rVV10 predicts that Li2CoMn (P4/mmm) has an orbital contribution to the magnetic moment of the most magnetic element of 0.022 μ_B.
r2SCAN predicts that Al3Cr (I4/mmm) (+1% [001] uniaxial strain) (remark: not the ground state; doubtful) has an orbital contribution to the magnetic moment of the most magnetic element of -0.004 μ_B, an elastic strain energy of 0.892 meV per atom and a uniaxial stress (+ tensile, − compressive) of 1.899 GPa.